At the r²SCAN+rVV10 level, AgCsBr₂ (space group Cmcm, orthorhombic) shows a m_e* (DOS) of 0.33 m_0, an effective conduction band density of states (300 K) of 4.8e+18 cm^-3, an energy distance from the lowest conduction band to the next of 0.91 eV, a hole effective mass m_p* of 1.1 m_0, a DOS effective mass m*_DOS (holes) of 4.9 m_0 and a N_V (300 K) of 2.7e+20 cm^-3.
According to r²SCAN+U, α-quartz-type ferric orthophosphate (space group P3₁21, trigonal) has a m_e* (DOS) of 17 m_0, an effective conduction band density of states (300 K) of 1.7e+21 cm^-3, a separation between the lowest conduction band and the next one of the same spin of 0.00 eV, a hole effective mass m_p* of 5.3 m_0, a DOS effective mass m*_DOS (holes) of 6.8 m_0 and a N_V (300 K) of 4.5e+20 cm^-3.
According to r²SCAN+rVV10, H3B3O6 (space group Pnma) has a m_e* (DOS) of 0.57 m_0, an effective conduction band density of states (300 K) of 1.1e+19 cm^-3, an energy distance from the lowest conduction band to the next of 1.11 eV, a hole effective mass m_p* of 3.7 m_0, a DOS effective mass m*_DOS (holes) of 15 m_0 and a N_V (300 K) of 1.4e+21 cm^-3.
According to r²SCAN+U+rVV10, FeClF₆ (space group P2₁, monoclinic) has a m_e* (DOS) of 29 m_0, an effective conduction band density of states (300 K) of 3.9e+21 cm^-3, a separation between the lowest conduction band and the next one of the same spin of 0.05 eV, a hole effective mass m_p* of 16 m_0, an effective hole mass in the layer plane of 11 m_0 and a DOS effective mass m*_DOS (holes) of 12 m_0.
According to DFT-r2SCAN, K2Sb(SO4)F3 (space group P212121) has a m_e* (DOS) of 10 m_0, an effective conduction band density of states (300 K) of 8.5e+20 cm^-3, an energy distance from the lowest conduction band to the next of 0.00 eV, a hole effective mass m_p* of 12 m_0, a DOS effective mass m*_DOS (holes) of 12 m_0 and a N_V (300 K) of 1.1e+21 cm^-3.
According to DFT-r2SCAN, Ce2AcNpO8 (space group Pmmm) has a m_e* (DOS) of 5.0 m_0, an effective conduction band density of states (300 K) of 2.8e+20 cm^-3, a separation between the lowest conduction band and the next one of the same spin of 0.00 eV, a hole effective mass m_p* of 31 m_0, a DOS effective mass m*_DOS (holes) of 16 m_0 and a N_V (300 K) of 1.6e+21 cm^-3.
At the r²SCAN+U+rVV10 level, Fr2NiI5 (space group I4mm) shows a m_e* (DOS) of 1.8 m_0, an effective conduction band density of states (300 K) of 6e+19 cm^-3, a separation between the lowest conduction band and the next one of the same spin of 3.98 eV, an energy separation to the opposite-spin conduction band minimum of 1.15 eV, a hole effective mass m_p* of 1.4 m_0 and a DOS effective mass m*_DOS (holes) of 1.9 m_0.
At the DFT-r2SCAN level, Tm₂SrO₄ (space group Pnma, orthorhombic) shows a m_e* (DOS) of 0.77 m_0, an effective conduction band density of states (300 K) of 1.7e+19 cm^-3, an energy distance from the lowest conduction band to the next of 0.41 eV, a hole effective mass m_p* of 2.5 m_0, a DOS effective mass m*_DOS (holes) of 2.6 m_0 and a N_V (300 K) of 1e+20 cm^-3.
At the r²SCAN+rVV10 level, Zr₃Br₄Cl₂ (space group P3m1, trigonal) shows a m_e* (DOS) of 2.4 m_0, an effective conduction band density of states (300 K) of 9e+19 cm^-3, an energy distance from the lowest conduction band to the next of 0.04 eV, a hole effective mass m_p* of 0.70 m_0, a DOS effective mass m*_DOS (holes) of 1.6 m_0 and a N_V (300 K) of 5e+19 cm^-3.
According to DFT-r2SCAN, cadmium diphosphide (CdP₂) (space group I4₁22, tetragonal) has a m_e* (DOS) of 0.50 m_0, an effective conduction band density of states (300 K) of 8.9e+18 cm^-3, an energy distance from the lowest conduction band to the next of 1.77 eV, a hole effective mass m_p* of 0.56 m_0, a DOS effective mass m*_DOS (holes) of 0.95 m_0 and a N_V (300 K) of 2.3e+19 cm^-3.
At the DFT-r2SCAN level, CdHgO₂ (space group R3̄m, rhombohedral) shows a m_e* (DOS) of 0.35 m_0, an effective conduction band density of states (300 K) of 5.1e+18 cm^-3, an energy distance from the lowest conduction band to the next of 4.09 eV, a hole effective mass m_p* of 1.3 m_0, a DOS effective mass m*_DOS (holes) of 6.2 m_0 and a N_V (300 K) of 3.9e+20 cm^-3.
At the r²SCAN+rVV10 level, SrLaAsSe (space group R3m) shows a m_e* (DOS) of 0.98 m_0, an effective conduction band density of states (300 K) of 2.4e+19 cm^-3, an energy distance from the lowest conduction band to the next of 1.77 eV, a hole effective mass m_p* of 0.86 m_0, a DOS effective mass m*_DOS (holes) of 1.3 m_0 and a N_V (300 K) of 3.8e+19 cm^-3.